Computed values

Task: estimate the r2SCAN+rVV10 result for Pt2GeO6 (C2/m).
Answer: elastic constant C11 150 GPa, elastic constant C12 73.7 GPa, elastic constant C13 118 GPa, elastic constant C22 360 GPa, elastic constant C23 65.7 GPa and elastic constant C33 156 GPa